DFT results

AlNi (space group Pm-3m, cubic), vacancy-assisted Si migration, on the Al sublattice, in a pair with one Al vacancy; RPBE on r²SCAN geometries (remark: not checked against measurements); solute-vacancy binding energy (positive if they attract): 0.10 eV
MoSi2 (space group I4/mmm, tetragonal), vacancy-assisted Cu migration, on the Si sublattice, in a pair with one Si vacancy; RPBE on r²SCAN geometries (remark: not checked against measurements; may not be converged with the cell's size; a lower, disordered structure isn't counted); solute-vacancy binding energy (positive if they attract): -0.59 eV